Within DFT (PBEsol), GeS$_2$Sc$_2$Te$_2$ in Imm2, no. 44 is found to have a formation energy of -1.04 eV per atom. Within SevenNet-0 (machine-learned potential), In2Ga2P2AsSb in C2 (1 + 1 superlattice) is found to have a formation energy of -0.23 eV per atom.